Sc₄TeSe₅ [C2] was studied in AM05 (remark: doubtful: it includes the strain energy of another functional's geometry), where its ΔE_mix vs. R3̄c Sc₂Te₃ and R3̄c Sc₂Se₃ equals 13.69 meV/atom.